Computed values

[HISS] Y2Al3Si2 [C2/m], (100) surface, 14.9 Å film: computed band gap = 0.00 eV
[v2-sregTM] Sr5Mg, (10-10)-cut slab, about 12 Å thick ({11-20} on the underlying hexagonal axes), with Ba for the outermost Sr: computed band gap = 0.00 eV
[r²SCAN] (110) WMo2Cr surface [F-43m, #216], 8.7 Å film (remark: doubtful): computed band gap = 0.00 eV
[HSE] Ti4MoAl3 [I4/mmm, #139]: computed band gap = 0.00 eV
[HSE12s] VW4Si3 [I4/mcm]: computed band gap = 0.00 eV
[HSE] Hf4NbVGe4 [P4/m, #83]: computed band gap = 0.00 eV
[HSE] (010) Bi3PS3 surface [P21/m, #11], 10.2 Å film: computed band gap = 0.44 eV
[HSE] Zr3CoGe2 [Pnma, #62]: computed band gap = 0.00 eV
[r²SCAN] CaCl2, (101)-cut slab, about 14 Å thick: computed band gap = 5.78 eV
[GGA-PBEsol] NbCoSi [F-43m, #216]: computed band gap = 0.84 eV
[r²SCAN+rVV10] VNi [P4/nmm], (100) surface, 8.8 Å film: computed band gap = 0.00 eV
[r²SCAN] (010) MnRhP surface [Pnma, #62], 5.4 Å film: computed band gap = 0.00 eV
[r²SCAN+rVV10] (010) HfW2RuO8 surface [Cmm2, #35], 3.4 Å film (remark: doubtful: the gap is so narrow that the bands may be crossed or inverted): computed band gap = 0.04 eV
[HSE] Cu2InAlSe4 [Fmm2]: computed band gap = 1.22 eV
[r²SCAN+SOC] Au6Ag5Sn [C2/m]: computed band gap = 0.00 eV
[HSE12] CaPtSi [Pnma], (010) surface, 8.7 Å film: computed band gap = 0.00 eV
[GGA-PBEsol] Cs2BaZnCdS4 [Cm, #8]: computed band gap = 1.95 eV
[r²SCANh] InGaB2P4 [P1, #1]: computed band gap = 1.01 eV
[LDA] ZrSn2S2Se4 [Cm, #8]: computed band gap = 0.21 eV
[HSE] Mg5PdCu4 [P4/mmm, #123]: computed band gap = 0.00 eV
[HISS] Ca2Pd3 [P4/mbm, #127]: computed band gap = 0.00 eV
[M06] Rb2TlAs [Amm2, #38]: computed band gap = 1.19 eV
[PBEsol+DMFT] (100) Ni3Sb surface [I4/mmm, #139], 3.7 Å film: computed band gap = 0.00 eV
[HSEsol] (10-10) Sc2Pd3Al surface [P-3m1, #164], 7.8 Å film: computed band gap = 0.00 eV
[HISS] (110) SnPtGe surface [F-43m, #216], 6.6 Å film: computed band gap = 0.00 eV
[PBEsol+SOC] (100) UBC surface [Cmcm, #63], 9.0 Å film: computed band gap = 0.00 eV
[rMS-RPBEl] Ta2Mo [I4/mmm, #139]: computed band gap = 0.00 eV
[HSE] (11-20) MgHgS2 surface [R-3m, #166], 3.9 Å film: computed band gap = 3.62 eV
[r²SCAN] InAl2B2As5 [Cm]: computed band gap = 0.56 eV
[GGA-PBEsol] CaAuAs [P63mc, #186]: computed band gap = 0.00 eV
[HSE] CaPdPtGe2 [P4/nmm, #129]: computed band gap = 0.00 eV
[SOGGA] Sc2Sb [P4/nmm], (101) surface, 11.0 Å film: computed band gap = 0.00 eV